{"compound": "aluminum niobate", "space_group": "C2/c", "method": "vdW-DF-cx", "remark": "doubtful", "CBM effective mass [m₀]": 3.85}